First-principles data

## HCOOH* → COOH* + H* on Ru(0001) with 1.3 chd per nm², 1.59 nm² cell, chd: 1,3-cyclohexadiene
optB88-vdW//rev-vdW-DF2 results
remark: the same calculation in rev-vdW-DF2 missed its lab check on clean surfaces' barriers; the search may have missed a lower arrangement of the layer; the clean surface's cell may differ in width
ΔETS relative to the clean surface (gas-phase reference for both): -0.03 eV

## reaction Rh(C2H4)2(acac)* → Rh(C2H4)2* + acac* on Rh(111) precovered with 11.4 Al per nm², 1.57 nm² cell, acac: acetylacetonate
r2SCAN+rVV10//rev-vdW-DF2 results
remark: the same calculation in rev-vdW-DF2 missed its lab check on clean surfaces' barriers; the layer has a lower arrangement that the search missed; the surface itself rearranges; the search may have missed a lower arrangement of the layer; the slab's lower magnetic state isn't used; the clean surface's value is doubtful; it binds differently on the clean surface
ΔETS relative to the clean surface (gas-phase reference for both): -2.06 eV

## reaction CH3OH* → CH3* + OH* on Mo(110) precovered with 1.1 PhMe per nm², 1.75 nm² cell
RPBE//rev-vdW-DF2 results
remark: the clean surface's cell may differ in width
ΔETS relative to the clean surface (gas-phase reference for both): -0.16 eV

## Cl loss from SiCl4* to give SiCl3* and Cl* on the Si-terminated (10-12) facet of TaSi2 already carrying 11.8 Si adatoms per nm², 1.53 nm² cell
r2SCAN+rVV10//rev-vdW-DF2 results
remark: the same calculation in rev-vdW-DF2 missed its lab check on clean surfaces' barriers; DFT didn't follow the whole path; it binds differently on the clean surface
ΔETS relative to the clean surface (gas-phase reference for both): 0.03 eV